[optB88-vdW//rev-vdW-DF2] surface reaction Al(CH₃)₃I* → Al(CH₃)₃* + I* on the Al-terminated γ-TiAl(110) surface (remark: this method puts whole depositions too far uphill): energy of reaction with all species adsorbed separately = -0.21 eV
[PBEsol ΔSCF on r2SCAN+rVV10 geometries] Co(0001) (clean surface), surface Co atom (bonded to 12 Co; 1.9 Å below the surface's top heavy atom; one of 16 alike) (remark: its calibration, in a metal, may not carry over; about the mean of a spin-split line): Co 2p3/2 XPS peak position on a Fermi-referenced binding-energy scale calibrated with one measured line = 778.43 eV
[ωB97M-V with measured sublimation enthalpies] the reaction Rh(EtCp)(CO)2(g) + 41/2 O3(g) → Rh(s) + 9 CO2(g) + 41/2 O2(g) + 9/2 H2O(g) (remark: this method missed its lab check): ΔrH(298 K) = -84.01 eV
[r2SCAN meta-GGA] a-InGaO (In:Ga = 1:2), O atom (bonded to 2 In and 1 Ga; to 2 In and 2 Ga without the defect; 2.21 Å from the defect) at an O vacancy (charge +2; the missing O was bonded to 1 In and 2 Ga; nearest metals Ga at 1.8 Å, Ga at 2.2 Å, In at 2.7 Å, Ga at 3.5 Å and Ga at 3.5 Å) (remark: such values missed their lab check; a learned potential made the glass; includes a lasting rearrangement of the glass): nuclear quadrupole coupling constant C_Q of ¹⁷O = -4.41 MHz, electric field gradient asymmetry parameter = 0.22
[r2SCAN+rVV10] bare Cu(111) slab, inhibitor layer of butyl(dimethylamino)dimethylsilane (bound by SiMe2(nBu)(NMe2) → SiC8H20N* + ½ H2), surface cell area 1.48 nm², 0.7 molecules nm⁻²: mean d_C-Cu at the adsorbate-surface interface = 2.24 Å, mean d_N-Cu at the adsorbate-surface interface = 2.21 Å, average Bader charge on each molecule's largest adsorbed fragment = -0.37 e, supercell dipole moment change from the uninhibited surface, positive when the positive end points to the vacuum = 0.83 e Å
[r2SCAN+rVV10] free-standing brookite TiO₂ nanosheet with (001) faces and 6 cation layers, Miller indices refer to a 9.2 × 5.4 × 5.1 Å cell, 1 O per 50 Å² cell on each surface replaced by 2 F each (remark: the same calculation in HSE06 missed its lab check; the k-mesh can miss a band edge): mean bulk-based ionization potential (IP) of the top and bottom surfaces = 7.78 eV
[r2SCAN+rVV10] amorphous SiO₂ with 4.1×10¹⁴ OH/cm², reaction Ru(C6H6)(chd) → Ru(C6H6)* + chd (with further changes of bonds; Ru(C6H6)(chd) = (benzene)(1,3-cyclohexadiene)ruthenium), A = 1.45 nm² per cell (remark: this method missed its lab check on barriers; a lower path may exist; one patch of a glass that a learned potential made; other bonds change too; the products lie above the transition state; the slab has a lower form): reaction barrier from the adsorbed state = 1.69 eV, ΔETS (vs. separated reactants) = 0.61 eV
[r2SCAN+rVV10] substitutional V on the Mo site next to a vacancy of Te in a freestanding 2H-MoTe₂ monolayer (remark: a lower bound, as the guest's own compounds aren't counted; not checked against measurements): formation energy of the neutral defect, Mo-rich, relative to body-centred cubic V = 2.20 eV, formation energy of the neutral defect, Te-rich, relative to body-centred cubic V = 1.87 eV
[ωB97M-V//ωB97X-D3(BJ)] gas-phase dissociative electron attachment e⁻ + CH2CHO → CH2=C=O⁻ + H, parent molecule: vinoxy radical (remark: not checked against measurements): 0 K thermochemical threshold energy = 1.83 eV
[r2SCAN+rVV10//rev-vdW-DF2] CH2C(CH2)N adsorbed on Si-terminated NiSi2(111) (remark: the same calculation in rev-vdW-DF2 missed its lab check): formation energy relative to CH₄(g), NH₃(g) and H₂(g) = 3.15 eV
[rev-vdW-DF2] bare Si(001)-2×1, band of the Ge-B stretch of BH2 bonded to two Ge (mixed with the skeletal bend at Ge bonded to B, Ge and two Si; the lower in wavenumber of 2 such; one mode per cell) at the reacting site after the step BH3(g) → BH2* + H* (at the two atoms of one dimer (bare Ge and bare Ge)), in-plane cell area of 2.4 nm² (remark: the product may have lower forms): mean bond length ⟨r⟩ of the stretching bonds = 2.222 Å
[ωB97M-V//ωB97X-D3(BJ)] dissociative electron attachment to gas-phase RuOI yielding I⁻ and RuO (remark: not checked against measurements; a ground state's spin is unsure): 0 K thermochemical threshold energy = -0.47 eV
[RPBE ΔSCF on r2SCAN+rVV10 geometries] TiN(111) slab capped by a complete layer of NH in place of the next N plane, surface N atom (bonded to 3 Ti, and to Hf of the adsorbate; level with the adsorbate-free surface's top heavy atom) beside the adsorbed product of the step N-H* + Hf(NMe2)4 → N-Hf(NMe2)3* + HNMe2, surface coverage 1.08 nm⁻² (remark: its lab check passed, but had no case like this; an idealized termination; the product may have lower forms): N 1s XPS peak position on a Fermi-referenced binding-energy scale calibrated with one measured line = 395.88 eV, ΔBE(N 1s) vs. the substrate peak = -1.34 eV
[harmonic transition-state theory on RPBE//rev-vdW-DF2] conversion of the adsorbed amidinate complex Al(Me-amd)I2 to surface-bound Al(Me-amd)I and I species on Al₃Sc(111) terminated by a mixed aluminum–scandium layer, Me-amd: N,N'-dimethylacetamidinate: log10 of the reverse rate constant in s⁻¹ at 300 °C, per site at unit coverages = 6.4, log10 γ at 300 °C, γ = reaction probability per gas-surface collision = -5.4
[r2SCAN meta-GGA] MgF₂ (001) (P4₂/mnm), rutile-type structure, 18.2 Å slab, relaxed in the 1×1 cell, cut between atomic planes 1.52 Å apart, with Mg and F outermost on both sides, for the Mg atom 1.42 Å below the outermost atom: outward relaxation relative to the bulk-terminated position = 0.13 Å, lateral displacement relative to the bulk-terminated position = 0.00 Å, QTAIM atomic charge = 1.73 e, minimum Mg-F distance = 1.955 Å
[HSE06 hybrid DFT] MgAl2O4 spinel (Fd-3m), As on O's site (remark: not checked against measurements): emission FWHM at 300 K for hole capture in charge state -1 = 0.74 eV
[optB88-vdW//rev-vdW-DF2] Co(Me-amd) adsorbed on Al/Co-terminated CoAl(110), Me-amd: N,N'-dimethylacetamidinate (remark: the same calculation in rev-vdW-DF2 missed its lab check): reaction energy to form it from solid cobalt and gaseous CH₄, NH₃ and H₂ = 3.89 eV
[RPBE on r2SCAN geometries] MoC (P6̄m2), Al at an interstitial site (Alᵢ) (remark: not checked against measurements): solution energy of Al relative to bulk Al = 5.58 eV
[r2SCAN+rVV10] tetragonal Hf₀.₅Zr₀.₅O₂:In,Ta (P42/nmc, 3.12% In and 3.12% Ta relative to all cations), no applied stress, one SQS realization with cell contents Hf₁₅Zr₁₅InTaO₆₄: In effective coordination number = 6.0, mean bond length of indium atoms = 2.175 Å, Hf effective coordination number = 6.5, mean bond length of hafnium atoms = 2.135 Å, Zr effective coordination number = 6.6, mean bond length of zirconium atoms = 2.152 Å
[DFT (PBEsol)] Pt_5/ZnO(101̄0) (wurtzite, bare surface), not reacted with the substrate (remark: the same calculation in r2SCAN+rVV10 missed its lab check; the flat form isn't level): energy of the heaped or upright form less the flat-lying form = -0.03 eV
[DD-RSH-CAM] hexagonal BN, O-for-N substitution (ON) (remark: a charge may not be stable; this method missed its lab check on levels): emission FWHM at 300 K for hole capture in charge state 0 = 0.96 eV
[PBE0-D3(BJ)//ωB97X-D3(BJ)] gaseous TiMeF2, name: difluoro(methyl)titanium (remark: not checked against measurements; a ground state's spin is unsure): adiabatic electron affinity (AEA) = 0.85 eV, vertical detachment energy of the anion = 1.22 eV
[PBE0-D3(BJ)/SMD//B3LYP-D4] the aqueous cleavage of the Si-Cl bond of Si(OSiH3)3-Cl (a cluster model of SiO2 with leftover Cl) by HF, 3 further explicit waters, etchant at 1 mol/L, direct path with no adduct (remark: this method missed its lab check): largest free energy barrier at 25 °C measured from the reactants or any preceding minimum = 58.3 kJ/mol, log10 of the pseudo-first-order Eyring rate constant per bond in s⁻¹ at 25 °C and 1 mol/L etchant = 2.6
[DFT (PBEsol)] a 6-atom Pd cluster on monolayer WSe2, lowest form found, unreacted with the surface (remark: the same calculation in r2SCAN+rVV10 missed its lab check): energy per atom to break the cluster up completely into isolated adatoms on the surface = 0.39 eV, binding energy of one atom to the rest of the adsorbed cluster, relative to an isolated adatom (positive if bound) = 0.74 eV, E/atom above the bulk metal = 1.67 eV, Eb = (E_slab + n E_atom − E_cluster/slab)/n = 2.78 eV, reaction energy for dissociation into adsorbed fragments of 4 and 2 atoms = 1.23 eV, reaction energy for dissociation into adsorbed fragments of 3 and 3 atoms = 1.13 eV